VSe5 (Cmcm), 2D sheet, 1-layer slab by rVV10 → near-E_F spin polarization 24.69 %, maximum atom-resolved spin moment 1.108 μ_B
KNa2P (Fm-3m), (110) surface, 12.7 Å film by DFT (r2SCAN) → ionization potential (IP) 3.08 eV
MnNiSTe (R3m), neutral Ni-on-S antisite, 28-atom cell by r2SCAN+rVV10 → mean radial displacement of the defect's first coordination shell (positive outward) -0.268 Å, largest displacement of a host atom 0.650 Å
In6Ga (C2/m) by hybrid DFT (HSE06) → density of states within about 0.4 eV of the Fermi energy 0.353 states/eV per atom
Pt3TiTeSe7 (Cm), 2D sheet, 1-layer slab by r2SCAN+rVV10 → computed VBM–CBM gap 0.56 eV
Hf3MoS4Te2Se2 (Cm) by DFT (r2SCAN) → average distance from Hf to its 6 nearest neighbors 2.646 Å, average distance from Mo to its 6 nearest neighbors 2.589 Å
Ru5Co(10-10) surface (R32), 5.3-Å-thick slab by DFT (PBEsol) (remark: doubtful) → density of states within about 0.2 eV of the Fermi energy 1.507 states/eV per atom, near-E_F spin polarization -3.82 %, maximum atom-resolved spin moment 1.539 μ_B
Sr2TiPtO6 (I4/m) by DFT (PBEsol) → frequency of the lowest Γ-point optical mode (negative values denote imaginary frequencies) -41.02 cm⁻¹
SrRuIrGa2 (I-4m2) by DFT (PBEsol) → computed VBM–CBM gap 0.00 eV
Y3Ir2Pd (C2/m), Ni dopant on a Pd site, on 1 of 4 sublattice sites by SevenNet-l3i5 (machine-learned potential) → substitution energy 1.06 eV
Fe4Pt2Pd3 (C2/m) by PET-OMat-S (machine-learned potential) → mean atomic volume 14.1 Å^3/atom
D022 TaAl3, Ag dopant on a Ta site, on 1 of 9 sublattice sites by r2SCAN-L → density of states within about 0.4 eV of the Fermi energy 0.224 states/eV per atom
Mo3ReS4Se4 (Pmm2) by r2SCAN+D3(BJ) → density of states within about 0.4 eV of the Fermi energy 0.220 states/eV per atom
Mg3Rh2Zn4 (C2/m) by v2-sregTM → computed VBM–CBM gap 0.00 eV
TaVMn (Imma) by r2SCAN+rVV10 (remark: doubtful: the cells may be in different spin or electronic states, so their differences needn't come from the stated change) → density of states within about 0.4 eV of the Fermi energy 0.909 states/eV per atom
Hg3Zn2Se2Te3 (Cm) by DFT (r2SCAN) → a 14.63 Å, b 4.371 Å, c lattice constant 10.78 Å, mass per unit volume 7.074 g/cm3, average nearest-neighbour interatomic distance 2.602 Å, conventional unit cell angle β 119.9 degrees